Computed values

We ran r²SCAN shifted to the HSE06 gap on CsAcPtO3 (space group C2/m) and found that its n (λ = 589 nm, E at 3° to c) is 2.14, its n(589 nm) nearly ⊥ bc is 2.27 and its refractive index n along [010] at λ = 589 nm is 2.43.